Simulation summary

Compound & Space group & Method & Result \\
\hline
Hf6CN2 & P-31m & r2SCAN & shear modulus 73.5 GPa; Young's modulus 193 GPa; Poisson ratio 0.31; density 13 g/cm³; hydrostatic bulk modulus 172 GPa; universal anisotropy index 5.1 \\
MgZr2Rh & P4mm & r2SCAN & unscreened plasma energy of free electrons 3.56 eV; least unscreened plasma energy over polarisations 3.30 eV; lowest plasmon 13.85 eV; plasmonic quality −ε1/ε2 at 633 nm 0.12; sunlight absorbed by an opaque piece 40 %; daylight through a 10 nm film 21 % \\